| compound | symmetry | case | functional | remark | result |
|---|---|---|---|---|---|
| NbAu | P4/mmm | - | DFT-PBEsol | - | density of states within about 0.2 eV of the Fermi level 0.986 states/eV per atom; mean Fermi velocity 5.152 10⁵ m/s |
| trigonal ScIn2GaN4 | P3m1 | at 7.5 GPa | hybrid DFT (HSE06) | - | theoretical band gap 2.03 eV |
| Ga6AlP3As4 | R3m | +1% biaxial strain in the (0001) plane | RPBE | - | theoretical smallest direct gap 1.072 eV |
| orthorhombic Al2PAs | Ima2 | - | PET-MAD-S 1.6 (machine-learned potential) | - | formation energy -0.67 eV/atom |
| tetragonal Na4H3F | P4/mmm | +1.5% shear strain between [110] and [001] | BLYP+D3(BJ) | - | energy relative to the unstrained cell 0.229 meV/atom; shear stress 0.403 GPa |
| 3C-SiC | F-43m | +1.5% uniaxial strain along [110] | Vashishta (force field) | - | energy relative to the unstrained cell 2.360 meV/atom; uniaxial stress, positive in tension 4.834 GPa |
| rhombohedral MgCN2 | R-3m | - | HSE06@PBE | - | theoretical band gap 5.09 eV |
| cubic Na2Zn3Te4 | P-43m | -0.5% biaxial strain in the (111) plane | HSE06@PBE | - | theoretical band gap 1.89 eV |
| hexagonal Sr2TlAsI2 | P-6m2 | - | DFT-PBE | - | volume 39.0 Å³/atom |
| hexagonal SrCuSb | P63/mmc | - | MACE-MPA-0 (machine-learned potential) | - | lowest optical phonon at the zone centre (negative if imaginary) 65.20 cm⁻¹ |
| monoclinic AlB2N3 | Cm | at 2 GPa | rev-vdW-DF2 | - | lattice constant a 12.68 Å; lattice constant b 2.635 Å; lattice constant c 7.402 Å; density 2.777 g/cm³; mean distance to the nearest neighbour 1.509 Å; shortest distance from Al to its first shell of neighbours 1.766 Å |
| monoclinic P4S5 | P21/m | - | r2SCAN+D3(BJ) | doubtful | hole mass (harmonic mean over directions) 1.554 m_e |